Computed values

## cubic BAs (F-43m, No. 216), nearest-neighbor H(i)–V(B) pair, defect charge -2, pseudo-C_3v configuration
DFT-r2SCAN results
remark: the structure may be metastable in r2SCAN; may depend on the cell's size and k-points
H-As bond distance at the defect site: 1.513 angstrom
total spin magnetic moment: 0 μB